DFT results

[r2SCAN+rVV10] a 6-atom Pd cluster on α-cristobalite SiO2(101) with 4.9 single silanols per nm², lowest form found, unreacted with the surface (remark: this method missed its lab check; may include a change of the surface itself; rests on an intact structure that is metastable against reacting with the surface): energy to split into adsorbed clusters of 3 and 3 atoms = 3.12 eV
[RPBE] 6-atom Co cluster on TiN(111) capped by 1 ML O occupying the N sites of the following layer, lowest form found, unreacted with the surface (remark: the same calculation in r2SCAN+rVV10 missed its lab check; rests on an intact structure that is metastable against reacting with the surface; an idealized termination): energy to split into adsorbed clusters of 3 and 3 atoms = 1.49 eV
[RPBE] 6-atom Pt cluster on bare β-Mo2N(001), lowest form found, unreacted with the surface (remark: the same calculation in r2SCAN+rVV10 missed its lab check; rests on an intact structure that is metastable against reacting with the surface; a cluster changed between flat and heaped in this method): energy to split into adsorbed clusters of 3 and 3 atoms = 0.89 eV
[PBEsol] a 6-atom Ru cluster on bare TiC(100), lowest form found, unreacted with the surface (remark: the same calculation in r2SCAN+rVV10 missed its lab check; rests on an intact structure that is metastable against reacting with the surface): energy to split into adsorbed clusters of 3 and 3 atoms = 4.28 eV
[r2SCAN+rVV10] Ta cluster with 6 atoms on Cu(111), lowest form found, unreacted with the surface (remark: this method missed its lab check; a larger cell may hold a lower, longer shape; rests on an intact structure that is metastable against reacting with the surface): energy to split into adsorbed clusters of 3 and 3 atoms = 3.28 eV